DFT results

1. La2Pd4AgGa3 in P-4m2, no. 115: DFT-PBEsol theoretical density 8.821 g/cm^3, average nearest-neighbour interatomic distance 2.663 Å, mean Pd–neighbor distance (4 nearest neighbors) 2.590 Å